DFT results

4H-SiC (P63mc), F on C's site next to Sc on Si's site, 4H polytype, charge -1, spin 1/2, on the hexagonal site of Si and the quasi-cubic site of C, about Cs symmetry, nucleus: C with 4 Si at 1.88 to 1.94 Å, 3.46 Å from the atom with the most spin, mean of 2 alike by DD-PBE0 on HSE06 geometries -> isotropic ¹³C hyperfine coupling a 40.0 MHz, axial ¹³C hyperfine coupling b (A∥ = a + 2b) 3.38 MHz, net spin on the atom (in its Voronoi cell) 0.046 electrons
C (Fd-3m), O on C's site next to a vacancy of C, charge +1, spin 1/2, about Cs symmetry, nucleus: C with 4 C at 1.54 to 1.56 Å, 4.4 Å from the atom with the most spin by DD-PBE0 on HSE06 geometries (remark: may be spin-contaminated) -> isotropic ¹³C hyperfine coupling a -17.2 MHz, axial ¹³C hyperfine coupling b (A∥ = a + 2b) -3.10 MHz, net spin on the atom (in its Voronoi cell) -0.025 electrons